First-principles data

Task: estimate the HSE06 on r²SCAN geometries result for a Ga atom (bonded to 4 O; 3.59 Å from the defect) at an O vacancy with one H 2.5 Å away (charge -1; as H on metal; the missing O was bonded to 3 Ga; the metals nearest to the vacant site are Ga at 1.1 Å, Ga at 1.6 Å, Ga at 2.5 Å, Ga at 3.1 Å and Ga at 3.4 Å) in amorphous Ga2O3 (remark: such values missed their lab check; a learned potential made the glass; metals trap two of the electrons).
Answer: nuclear quadrupole coupling constant C_Q of ⁷¹Ga 17.1 MHz

Task: estimate the HSE06 on r²SCAN geometries result for a Ga atom (bonded to 5 O; 3.81 Å from the defect) at an O vacancy holding one H (charge +1; as H on metal; the missing O was bonded to 4 In; nearest metals In at 2.0 Å, In at 2.2 Å, In at 2.3 Å, In at 2.6 Å and In at 3.6 Å) in a-In-Ga-O (cation ratio In:Ga = 2:1) (remark: such values missed their lab check; a learned potential made the glass; the sign means little, as η is near 1).
Answer: nuclear quadrupole coupling constant C_Q of ⁷¹Ga -7.3 MHz

Task: estimate the r2SCAN meta-GGA result for a Ga atom (bonded to 4 O at 1.83 to 1.88 Å) in amorphous Ga-Zn oxide (Ga:Zn = 2:1) (defect-free, quenched sample 5) (remark: such values missed their lab check; a learned potential made the glass).
Answer: nuclear quadrupole coupling constant C_Q of ⁷¹Ga 9.8 MHz and electric-field-gradient (EFG) asymmetry η 0.76

Q: What does HSE06 on r²SCAN geometries give for a Ga atom (bonded to 5 O; 3.82 Å from the defect) at an O vacancy (charge +2; the missing O was bonded to 1 Ga and 2 Zn; nearest metals Ga at 2.2 Å, Zn at 2.4 Å, Zn at 2.6 Å, Ga at 3.2 Å and Ga at 3.5 Å) in amorphous indium gallium zinc oxide with an atomic ratio of In:Ga:Zn = 1:4:1 (remark: such values missed their lab check; a learned potential made the glass; includes a lasting rearrangement of the glass)?
A: The nuclear quadrupole coupling constant C_Q of ⁷¹Ga is 19.6 MHz.

Q: What does HSE06 on r²SCAN geometries give for a Ga atom (neighbours O at 1.86, 1.86, 1.88 and 2.04 Å; H at 1.77 Å; nearest metal Ga at 2.79 Å; 1.77 Å from the defect) at an O vacancy holding two H (charge +2; as one H on metal and a hydroxyl; the missing O was bonded to 2 Ga and 1 Zn; nearest metals Ga at 1.7 Å, Ga at 1.9 Å, Zn at 2.3 Å, Zn at 2.7 Å and Ga at 3.4 Å) in amorphous Ga-Zn oxide (Ga:Zn = 1:1) (remark: such values missed their lab check; a learned potential made the glass)?
A: The nuclear quadrupole coupling constant C_Q of ⁷¹Ga is 13.9 MHz and the electric-field-gradient (EFG) asymmetry η is 0.84.

Q: What does r2SCAN meta-GGA give for a Ga atom (bonded to 4 O at 1.80 to 1.89 Å) in amorphous In-Ga-Zn oxide (In:Ga:Zn = 3:2:1) (defect-free, quenched sample 6) (remark: such values missed their lab check; a learned potential made the glass)?
A: The nuclear quadrupole coupling constant C_Q of ⁷¹Ga is 20.6 MHz and the electric-field-gradient (EFG) asymmetry η is 0.52.

Task: estimate the LAK on r²SCAN geometries result for a Ga atom (bonded to 5 O; 3.75 Å from the defect) at interstitial H (charge -1; as H on metal; nearest metals Zn at 1.7 Å, Ga at 2.0 Å, In at 2.2 Å, In at 2.3 Å and Zn at 2.9 Å) in amorphous indium gallium zinc oxide with an atomic ratio of In:Ga:Zn = 2:3:1 (remark: such values missed their lab check; a learned potential made the glass; usually not the lowest form at this charge).
Answer: nuclear quadrupole coupling constant C_Q of ⁷¹Ga 10.6 MHz

Task: estimate the LAK on r²SCAN geometries result for a Ga atom (bonded to 4 O; 3.27 Å from the defect) at an O vacancy (charge 0; the missing O was bonded to 3 Ga; nearest metals Ga at 1.6 Å, Ga at 2.5 Å, Zn at 2.6 Å, Ga at 2.6 Å and Ga at 3.3 Å) in amorphous In-Ga-Zn oxide (In:Ga:Zn = 1:3:2) (remark: such values missed their lab check; a learned potential made the glass).
Answer: nuclear quadrupole coupling constant C_Q of ⁷¹Ga -22.7 MHz